{"formula": "Sc2GeTe", "sg": "P63/mmc", "xc": "vdW-DF3-opt2", "formation energy [eV/atom]": -1.1}